K2CP2 in C2/m
functional: MACE-MPA-0 (machine-learned potential)
lowest Γ-point phonon frequency excluding acoustic modes (imaginary reported as negative): 17.17 cm-1